Computed values

* MgGaF5 (C2221): DFT (r2SCAN) (remark: signs depend on the cell's orientation) d14 -3.4 pC/N, d25 7.5 pC/N, d36 3.0 pC/N
* As2Te2O9 (Cc): DFT (r2SCAN) (remark: signs depend on the cell's orientation) d31 -0.1 pC/N, d32 -6.8 pC/N, d33 9.5 pC/N, d35 -4.7 pC/N
* 14H-SiC (P3m1): DFT (r2SCAN) (remark: signs depend on the cell's orientation) d15 0.2 pC/N, d22 0.0 pC/N, d31 0.0 pC/N, d33 0.0 pC/N
* CdMg2Te3 (Cc): r²SCAN+rVV10 and r²SCAN (remark: signs depend on the cell's orientation) d11 2.9 pC/N, d12 -2.8 pC/N, d13 -0.1 pC/N, d15 4.1 pC/N, d24 4.6 pC/N, d26 -5.4 pC/N
* Ag2BeGeS4 (I-4): DFT (r2SCAN) (remark: signs depend on the cell's orientation) d14 14.2 pC/N, d15 -0.7 pC/N, d31 0.8 pC/N, d36 1.2 pC/N
* Mg2AsO4F (Cc): DFT (r2SCAN) (remark: signs depend on the cell's orientation) d11 -1.5 pC/N, d12 -1.1 pC/N, d13 1.4 pC/N, d15 -1.7 pC/N, d24 0.2 pC/N, d26 -2.0 pC/N
* Na5Dy4Si4O16F (I-4): DFT (r2SCAN) (remark: signs depend on the cell's orientation) d14 -1.1 pC/N, d15 -0.2 pC/N, d31 -3.1 pC/N, d36 -3.6 pC/N
* chalcopyrite Ga2AsP (I-42d): DFT (r2SCAN) (remark: signs depend on the cell's orientation) d14 2.8 pC/N, d36 2.9 pC/N
* AgPN2 (I-42d): DFT (r2SCAN) (remark: signs depend on the cell's orientation) d14 2.0 pC/N, d36 2.5 pC/N
* Sr4GeP4 (P-43n): r²SCAN+rVV10 and r²SCAN (remark: signs depend on the cell's orientation) d14 2.2 pC/N
* ZnMg3O4 (Cm): DFT (r2SCAN) (remark: signs depend on the cell's orientation) d31 -10.6 pC/N, d32 4.7 pC/N, d33 3.8 pC/N, d35 -10.2 pC/N
* Te2SO7 (Pmn21): r²SCAN+rVV10 and r²SCAN (remark: signs depend on the cell's orientation) d15 -24.6 pC/N, d24 16.0 pC/N, d31 -5.5 pC/N, d32 1.3 pC/N, d33 36.2 pC/N
* InYSe3 (R3m): r²SCAN+rVV10 and r²SCAN (remark: signs depend on the cell's orientation) d15 1.7 pC/N, d22 2.6 pC/N, d31 2.0 pC/N, d33 -17.8 pC/N
* Al2Te5 (Cmc21): r²SCAN+rVV10 and r²SCAN (remark: signs depend on the cell's orientation) d15 148 pC/N, d24 6.9 pC/N, d31 0.2 pC/N, d32 -1.2 pC/N, d33 4.0 pC/N
* Zr3Y4O12 (P1): DFT (r2SCAN) (remark: signs depend on the cell's orientation) d11 -0.1 pC/N, d12 1.2 pC/N, d13 -0.4 pC/N, d14 -0.4 pC/N, d15 -0.4 pC/N, d16 -1.2 pC/N
* Bi3GaS6 (Cmc21): r²SCAN+rVV10 and r²SCAN (remark: signs depend on the cell's orientation) d15 -78.9 pC/N, d24 -46.0 pC/N, d31 -18.4 pC/N, d32 -17.7 pC/N, d33 23.2 pC/N
* Se2S (C2): r²SCAN+rVV10 and r²SCAN (remark: signs depend on the cell's orientation) d34 -11.1 pC/N, d36 6.2 pC/N
* Cr2MgGe4O12 (C2): r²SCAN+U and HSE06 (remark: signs depend on the cell's orientation) d34 5.6 pC/N, d36 2.8 pC/N
* Al11MgLaO19 (P63mc): DFT (r2SCAN) (remark: signs depend on the cell's orientation) d15 0.8 pC/N, d31 0.5 pC/N, d33 -2.5 pC/N
* HgZnS2 (P-4m2): DFT (r2SCAN) (remark: signs depend on the cell's orientation) d15 -21.7 pC/N, d31 -4.2 pC/N
* AlY3O6 (Cmc21): DFT (r2SCAN) (remark: signs depend on the cell's orientation) d15 5.6 pC/N, d24 2.3 pC/N, d31 -0.2 pC/N, d32 -2.0 pC/N, d33 1.3 pC/N
* VCaSi2O7 (C2): r²SCAN+U and HSE06 (remark: signs depend on the cell's orientation) d14 8.4 pC/N, d16 2.7 pC/N, d21 0.6 pC/N, d22 -0.8 pC/N, d23 -1.9 pC/N, d25 2.4 pC/N
* Ti3Bi3LaO12 (Pc): DFT (r2SCAN) (remark: signs depend on the cell's orientation) d11 1.1 pC/N, d12 6.0 pC/N, d13 -1.9 pC/N, d15 -8.9 pC/N, d24 79.8 pC/N, d26 -8.2 pC/N
* NbOCl3 (P-421m): r²SCAN+rVV10 and r²SCAN (remark: signs depend on the cell's orientation) d14 0.0 pC/N, d36 2.2 pC/N